Calculated properties

Formula	Space group	Theory	Remark	Result
InGa2Sn4	Cmmm	r2SCAN meta-GGA	-	bulk modulus K 48 GPa
Ca6MgIn	I4/mmm	r2SCAN meta-GGA	-	Ca 3d projected DOS at the Fermi level (states/eV per Ca atom) 0.62; In 5s projected DOS at the Fermi level (states/eV per In atom) 0.023; In 5p projected DOS at the Fermi level (states/eV per In atom) 0.76
C6H7NO3S	P2_1/c	r²SCAN+rVV10	-	number of 2p electrons per nitrogen atom in filled states 4.0; band center ε_2p − E_VBM of occupied N states -7.28 eV; number of 3p electrons per sulfur atom in filled states 1.5; band center ε_3p − E_VBM of occupied S states -6.29 eV
TaNb5Ru6	Immm	r2SCAN meta-GGA	-	electric field gradient Vzz at Ta 7.87 ×10²¹ V/m²; (Vxx − Vyy)/Vzz at the Ta site 0.73; absolute value of the nuclear quadrupole coupling constant of tantalum 603 MHz; position of the highest-frequency peak in the tantalum NQR spectrum 122 MHz
Sc2MgHf	R-3m	r2SCAN meta-GGA	metallic, and in good metals electrons carry most of the heat	bulk/shear modulus ratio 1.70; longitudinal sound velocity vL 4.61 km s⁻¹; shear wave velocity 2.65 km s⁻¹; mean sound velocity vm 2.94 km s⁻¹; θ_Debye 305 K; amorphous limit of the lattice thermal conductivity 0.67 W/m·K
hcp Tc	-	r2SCAN meta-GGA	-	ε2^inter(0.5 eV) 101; ε2^inter(0.75 eV) 76; ε2^inter(1 eV) 49; ε2^inter(1.25 eV) 37; ε2^inter(1.5 eV) 35; ε2^inter(2 eV) 38
Cs2HPO3	Pnma	r2SCAN meta-GGA	-	number of 5p electrons per cesium atom in filled states 5.9; band center ε_5p − E_VBM of occupied Cs states -6.64 eV; number of 1s electrons per hydrogen atom in filled states 1.2; band center ε_1s − E_VBM of occupied H states -3.70 eV; number of 3p electrons per phosphorus atom in filled states 1.5; band center ε_3p − E_VBM of occupied P states -4.81 eV
KPuO2	P6_3/mmc	r2SCAN meta-GGA	-	in-plane (ab) electron effective mass 6.6 m_e; electron m* (∥ c) 14 m_e
Ti3Mo2Pd	P4/mmm	r2SCAN meta-GGA	metallic, and in good metals electrons carry most of the heat	κel at room temperature from the Wiedemann–Franz relation 18 W/m·K; bulk/shear modulus ratio 5.63; longitudinal sound velocity vL 5.27 km s⁻¹; shear wave velocity 2.00 km s⁻¹; mean sound velocity vm 2.27 km s⁻¹; θ_Debye 270 K; amorphous limit of the lattice thermal conductivity 0.82 W/m·K
EuPdF6	R-3	HSE06 hybrid DFT	-	computed direct band gap 2.34 eV
Tl2Np2ZrSe6	C2/m	r²SCAN+rVV10	-	CBM effective mass 0.50 m_e
LaNi2Zn9	I4_1/amd	r2SCAN meta-GGA	-	average partial charge on lanthanum by Bader partitioning 1.47 e; average partial charge on nickel by Bader partitioning -0.47 e; average partial charge on zinc by Bader partitioning -0.06 e
Rb2LiSbS4	Fddd	r²SCAN+rVV10	-	effective electron mass in the b direction 0.48 m_e; me*[100] 0.55 m_e; electron m* (∥ c) 1.1 m_e
CaMgAl	Imma	r2SCAN meta-GGA	-	ε2^inter(0.5 eV) 62; ε2^inter(0.75 eV) 46; ε2^inter(1 eV) 33; ε2^inter(1.25 eV) 24; ε2^inter(1.5 eV) 16; ε2^inter(2 eV) 14
Rb4NpPu3S8	R-3m	HSE06 hybrid DFT	-	computed E_gap 1.73 eV
Ba2AgAl3Ge4	P-4m2	r2SCAN meta-GGA	-	NN Al–Ge separation 2.57 Å; NN Ag–Ge separation 2.73 Å; NN Ba–Ge separation 3.49 Å